First-principles data

crystal	symmetry	case	method	remark	result
iodine transfer from adsorbed SiI₂OC(CH₃)(CHC(CH₃)(O)) to the Ru/Si-terminated (110) surface of CsCl-structured RuSi (forming SiIOC(CH₃)(CHC(CH₃)(O))* + I*)	-	-	optB88-vdW//rev-vdW-DF2	the same calculation in rev-vdW-DF2 missed its lab check	intrinsic activation energy of the surface step, from the adsorbed reactant 0.11 eV
gas-phase reaction SeEt2 + HF → SeEtF + C2H6	-	-	PBE0-D3(BJ)	-	absolute value of the TS imaginary frequency 1521 cm⁻¹; F-H distance of the breaking bond at the TS 1.210 Å; Se-C distance of the breaking bond at the TS 2.470 Å; r‡(C···H), forming 1.338 Å; r‡(Se···F), forming 2.216 Å
MgF⁻ + NH₂ channel of dissociative attachment to MgF(NH₂) in the gas phase	-	-	PBE0-D3(BJ)//ωB97X-D3(BJ)	not checked against measurements	thermochemical reaction threshold ΔE(0 K) 2.01 eV
wurtzite GaN	P63mc	B on Ga's site next to a vacancy of N, in its lowest form at each charge	r2SCAN	not checked against measurements	relaxation volume in charge state +1 with the Fermi level at the valence band maximum -11.6 Å^3; Ω_rel for q = +1 with E_F at the conduction-band minimum -5.9 Å^3; dΔE_f/dε for (001) in-plane biaxial strain (positive in tension), q = +1, ε_F = 0 at the VBM 380 meV/%; strain derivative of the defect formation energy under uniaxial tension along [100], charge state +1, Fermi level at the VBM 128 meV/%
gaseous RuClBr3⁺	-	doublet, cation of: tribromochlororuthenium	ωB97X-D3(BJ)	-	ZPVE 0.118 eV; lowest harmonic vibrational frequency 48 cm⁻¹; max. harmonic vib. freq. 488 cm⁻¹
dried amorphous SiO2, with strained, exposed Si and 1.4 free OH per nm²	-	reaction SnCl4 → SnCl3* + Cl*, 1.45 nm² cell, gas at 10 Pa	transition-state theory on optB88-vdW//r2SCAN+rVV10	r2SCAN+rVV10 missed its lab check on sticking probabilities; an unconfirmed saddle; one patch of a glass that a learned potential made; the product can fall back, so it assumes a further step that takes 1 s; the slab has a lower form; with estimated vibrations	base-10 logarithm of the per-site net rate in s⁻¹ at 150 °C, assuming no competing reactions 1.0; base-10 logarithm of the per-site net rate in s⁻¹ at 250 °C, assuming no competing reactions -1.7; base-10 logarithm of the per-site net rate in s⁻¹ at 350 °C, assuming no competing reactions -3.5; base-10 logarithm of the per-site net rate in s⁻¹ at 450 °C, assuming no competing reactions -4.8
Si2N2O	Cmc21	Fe on Si's site, charge +1, spin 3/2, about C1 symmetry, nucleus: O with 1 Si at 1.64 Å and 1 Fe at 1.74 Å, 1.74 Å from the atom with the most spin	DD-PBE0 on HSE06 geometries	the ground state is unsure	Fermi contact hyperfine coupling a_iso of ¹⁷O -22.1 MHz; oxygen-17 anisotropic hyperfine constant b, defined by A∥ = a + 2b -4.58 MHz; ¹⁷O quadrupolar coupling constant C_Q -3.90 MHz; net spin within the atom's Voronoi cell 0.199 electrons
GaN (P63mc) with O on 1.39% of the N sites (6.1×10²⁰ cm⁻³)	-	periodic array of neutral dopants, at the undoped r2SCAN lattice, no spin-orbit coupling	TASK on r2SCAN geometries	not checked against measurements	VBM shift upon doping, with host-core alignment -0.036 eV; remaining spectral weight at the top of the valence band 99 %; percentage contribution of oxygen to the valence band maximum (VBM) 0.2 %; doping-induced conduction band edge shift (aligned at the host cores) -0.113 eV; Bloch spectral weight of the CB edge 98 %; atom-projected weight of O at the conduction band edge E_C 1.2 %
the gas-phase reaction Cu(iPr-amd)2 + H2O → Cu(OH)(iPr-amd) + HiPr-amd	-	iPr-amd: N,N'-diisopropylacetamidinato	ωB97M-V	-	absolute value of the TS imaginary frequency 364 cm⁻¹; O-H distance of the breaking bond at the TS 1.123 Å; Cu-N distance of the breaking bond at the TS 2.945 Å; r‡(N···H), forming 1.390 Å; r‡(Cu···O), forming 2.036 Å
zinc oxide	-	C substituting for O, charge -1, spin 1/2, about C1 symmetry, nucleus: Zn with 1 C at 1.95 Å and 3 O at 1.99 to 2.03 Å, 1.95 Å from the atom with the most spin	PBEsol on HSE06 geometries	-	quadrupole coupling constant of ⁶⁷Zn -16.0 MHz; net spin within the atom's Voronoi cell 0.054 electrons
hexagonal ScNiSn	P6̄2m, No. 189	after r2SCAN structural relaxation	PBEsol	-	specific Sharvin conductance, (0001) plane 0.527 ×10¹⁵ S/m²; specific Sharvin conductance, (101̄0) plane 0.102 ×10¹⁵ S/m²; specific Sharvin conductance, (112̄0) plane 0.0992 ×10¹⁵ S/m²; specific Sharvin conductance, (101̄1) plane 0.459 ×10¹⁵ S/m²
S substituting for Mo at the coincidence interface of tetragonal MoSi2(110) with β-Si3N4(0001)	-	0.53 nm² of interface per solute atom, surface cell ratio 3:1, relative rotation 29.9°, residual Si₃N₄ strain 3.1% / 2.8%	RPBE	the same calculation in r2SCAN missed its lab check; an idealized interface, with no sites tried inside the Si3N4; the fracture surfaces are metastable; includes a transfer of charge that parted faces wouldn't have	Δ(2γ_int) per solute atom in the Rice-Wang model, solute on the Si₃N₄ fracture surface (negative = embrittling) 0.51 eV
amorphous Ta₂O₅ with 4.7 OH/nm²	-	reaction [C4H9S]* + Hf(NMe2)4 → NMe2* + [C4H9S]Hf(NMe2)3 (Hf(NMe2)4 = tetrakis(dimethylamido)hafnium) at a full inhibitor layer of butanethiol (bound by BuSH + OH* → C4H9S* + H2O; 3.1 per nm²), less one molecule per cell,, 1.27 nm² periodic slab, gas held at 10 Pa	transition-state theory on rev-vdW-DF2//r2SCAN+rVV10	not checked against measurements; no saddle was found; one patch of a glass that a learned potential made; the products lie above the transition state; the slab has a lower form; with estimated vibrations	base-10 logarithm of the per-site net rate in s⁻¹ at 150 °C, assuming no competing reactions 3.9; base-10 logarithm of the per-site net rate in s⁻¹ at 250 °C, assuming no competing reactions 2.2; base-10 logarithm of the per-site net rate in s⁻¹ at 350 °C, assuming no competing reactions 0.9
Hf(OEt)4 adsorbed on hydroxylated α-Al2O3(0001), with 15.3 bridging OH per nm²	-	adsorbed without dissociation, 0.73/nm²	RPBE-D3//r2SCAN+rVV10	not checked against measurements; counts from the monomer, though the vapour can be largely dimers	adsorption energy (negative if bound) -1.86 eV
gaseous WO2(NEt2)2	-	-	PBE0-D3(BJ)	-	d(W-O), centre to ligand 1.714 Å; d(W-N), centre to ligand 1.934 Å; IAO net atomic charge on the central tungsten atom 1.76 e; Bader partial charge on the W centre 2.77 e
Ru2 cluster adsorbed on clean MgO(100)	-	adsorption only, no surface reaction	PBEsol	the same calculation in r2SCAN+rVV10 missed its lab check	energy of the heaped or upright form less the flat-lying form 0.75 eV
monoclinic hafnium oxide	P2₁/c, No. 14	Al–vacancy defect pair (Al(Hf)–V(O)), charge +2, spin 1/2, on the O site with 3 Hf at a mean 2.08 Å, about C1 symmetry, nucleus: Al with 5 O at 1.85 to 1.91 Å, part of the defect, 1.86 Å from the atom with the most spin	HSE06	the isotropic part lacks core polarization	isotropic component of the aluminum-27 hyperfine interaction -28.7 MHz; b(²⁷Al) = (A_∥ − A_iso)/2 1.24 MHz
non-crystalline In–Ga–Zn oxide with [In]:[Ga]:[Zn] = 4:2:3	-	In atom (neighbours O at 2.02, 2.10, 2.16, 2.18 and 2.20 Å; nearest metal Ga at 3.04 Å; 3.14 Å from the defect) at interstitial H (charge 0; as H on metal; nearest metals Zn at 1.8 Å, Ga at 2.6 Å, Zn at 2.8 Å, In at 2.8 Å and In at 3.1 Å)	LAK on r2SCAN geometries	a learned potential made the glass; the structure isn't a minimum in HSE06; this form is never the stable one in HSE06	s-orbital spin population in the atom's PAW sphere -0.001 electrons; spin-up minus spin-down p occupancy of the atom's PAW sphere -0.002 electrons; d spin density integrated over the atom's PAW sphere 0.000 electrons
cubic ScRu₃C	Pm3̄m, No. 221	-	RPBE	not checked against measurements	electron-phonon coupling constant λ 0.325; transport EPC constant λ_tr 0.314; logarithmically averaged phonon energy ħω_log 19.7 meV
wurtzite AlN with Sc on 8.33% of the cation sites	-	(0001) film at 0% biaxial strain, one quasi-random Al44Sc4N48 cell	PBEsol	the same calculation in r2SCAN+rVV10 missed its lab check	thickness-mode electromechanical coupling coefficient kt² 10.4 %
glassy SiO_x at x = 1.75 (Si₄₀O₇₀ structural model)	-	reaction Si-Si + H2O → Si-OH + H-Si of one molecule with one Si-Si bond, at one 2.35 Å bond picked for a low product and as typical, with the attacked Si bonded to 3 O and 1 Si, and the leaving Si to 3 O and 1 Si at angles of 102°, 103° and 132° to the bond, with the molecule beside it, before it reacts	r2SCAN+rVV10	the glass is a bond-switching model	q_Bader(attacked Si) 2.48 e; Bader charge of the leaving silicon 2.43 e; atoms-in-molecules (AIM) net charge of the molecule's oxygen -1.24 e; partial charge (Bader) on the transferred H 0.62 e
asymmetric 33.6° grain boundary (-2 -13 5)/(-3 -3 2) (Σ33) in CsCl-type OsAl	-	-	r2SCAN + Landauer transport	this method missed its lab check on pure metals' clean boundaries; a form of nearly equal energy has another resistance	areal resistance 1.22 fΩ m²; electron reflection coefficient R (mean), (2̄ 1̄3 5) side incidence 61.2 %; electron reflection coefficient R (mean), (3̄ 3̄ 2) side incidence 63.1 %; conductance per area from the Landauer formula 0.5104 ×10¹⁵ S/m²
Si-centred dangling bond with O₂Si back-bonds near the interface of SiO₂ grown on Si(110)	-	1.4 Å into the amorphous SiO2 from interface 1, total charge 0, reaction: Si• + H2O → Si-OH + H	r2SCAN	one path at one site in one model; the released atom ends up bonded, not free; an end point may not be fully relaxed; not checked against measurements	relative energy of the final state (zero: separated neutral dangling bond and H₂O gas molecule) -0.92 eV
Ru(0001), with a quarter layer of O in hcp hollows (2×2)	-	reaction Ru(EtCp)2 → Ru(EtCp)* + EtCp* (Ru(EtCp)2 = bis(ethylcyclopentadienyl)ruthenium), 1.01 nm² cell	rev-vdW-DF2//r2SCAN+rVV10	r2SCAN+rVV10 missed its lab check on barriers; a structure isn't fully relaxed; the saddle may be that of another motion	E_TS − E(separated reactants) 0.56 eV